DFT results

PBEsol gives MoAl₂ in I4/mmm, #139 a lowest optical phonon at the zone centre (negative if imaginary) of 247.7 cm⁻¹.
PET-OMat-S+D3(BJ) (machine-learned potential) predicts that In₄Te₂SeS in P3m1, #156 has a lowest optical phonon at the zone centre (negative if imaginary) of 17.34 cm⁻¹.
PET-MAD-S 1.6 (machine-learned potential) predicts that GaAlAsSb in P3m1, #156 (+3.6% uniaxial strain along [1-100]) has a lowest optical phonon at the zone centre (negative if imaginary) of 56.27 cm⁻¹.
PET-OMat-S (machine-learned potential) gives MnFeCo₃Pt₃ in P4mm, #99 a lowest optical phonon at the zone centre (negative if imaginary) of 94.95 cm⁻¹.
SevenNet-0+D3(BJ) (machine-learned potential) predicts that K₃NaTe₂O₈ in P3̄m1, #164 has a lowest optical phonon at the zone centre (negative if imaginary) of -40.01 cm⁻¹.
LDA predicts that CuPt-ordered GaAlAs₂ in R3m, #160 has a lowest optical phonon at the zone centre (negative if imaginary) of 63.92 cm⁻¹.
MEAM (force field) gives Mn₂FeCo₃Ni₆ in Pmm2, #25 a lowest optical phonon at the zone centre (negative if imaginary) of 98.55 cm⁻¹.
SevenNet-l3i5 (machine-learned potential) gives MgCdInGa3O8 in R3m a lowest optical phonon at the zone centre (negative if imaginary) of 97.62 cm⁻¹.
PET-OMat-S (machine-learned potential) predicts that Pb₄SeS₃ in Pm3̄m, #221 (+2.4% biaxial strain in the (001) plane) has a lowest optical phonon at the zone centre (negative if imaginary) of -68.25 cm⁻¹.
MACE-MPA-0 (machine-learned potential) predicts that Mg₆CdO₇ in R3̄m, #166 has a lowest optical phonon at the zone centre (negative if imaginary) of 73.35 cm⁻¹.
rVV10 predicts that InGaSe₂ in R3m, #160 (at 4 GPa) has a lowest optical phonon at the zone centre (negative if imaginary) of 48.15 cm⁻¹.
LDA predicts that Cd2SeTe in P3m1 has a lowest optical phonon at the zone centre (negative if imaginary) of 27.19 cm⁻¹.